DFT results

We ran DFT-PBEsol on C4SiTi2W (space group Pm) and found that its mean density of states in a window of roughly ±0.4 eV centred on EF is 0.359 states/eV per atom.

We ran vdW-DF2 on Ag5Bi2O6 (space group P-31m) and found that its mean density of states in a window of roughly ±0.4 eV centred on EF is 0.285 states/eV per atom.

When the (0001) surface of Hf6In2N (space group P-3m1) (10.2 Å film) is calculated with DFT-r2SCAN, the mean NN distance is 2.418 Å, the distance between the top and bottom atomic planes of the slab is 7.994 Å and the minimum nearest-neighbour distance is 2.202 Å.

When Ge2Hf2PdPt (space group Cm) is calculated with DFT-r2SCAN, the cell volume per atom is 19.0 Å^3/atom.

We ran PET-OMat-S (machine-learned potential) on the (001) surface of Np (space group Pnma) (3.5 Å film) and found that its E_surf is 2.04 J/m².

We ran DFT-r2SCAN on AuGaSe2 (space group P42/m) and found that its cell volume per atom is 30.8 Å^3/atom.

When CuMg3RhY3Zn (space group P3) is calculated with MGGAC, the mean density of states in a window of roughly ±0.4 eV centred on EF is 0.730 states/eV per atom.

We ran rVV10 on a free-standing 2D crystal of ClCuSeTe (space group P21/c) (3 layers) and found that its directional harmonic mean hole mass ⟨1/mh*⟩⁻¹ is 3.684 m₀.